Simulation summary

| crystal | case | theory | remark | d_O-Si [Å] | O–Sb(ads) bond length [Å] |
|---|---|---|---|---|---|
| silanol-terminated SiO2 (α-cristobalite, (101) face) with 4.9 single ≡Si–OH sites per nm² | surface O atom (bonded to Si, and to Sb of the adsorbate; 0.4 Å below the adsorbate-free surface's top heavy atom) beside the adsorbed product of the step O-SbCl2* + Sb(SiMe3)3 → O-SbCl(Sb(SiMe3)2)* + SiMe3Cl (earlier: SbCl3 binds at O-H and loses Cl as HCl), coverage 0.61 per nm² | r²SCAN+rVV10 | the product may have lower forms | 1.60 | 1.96 |